First-principles data

Task: estimate the r2SCAN result for ThNiP [Immm].
Answer: formation energy -1.11 eV/atom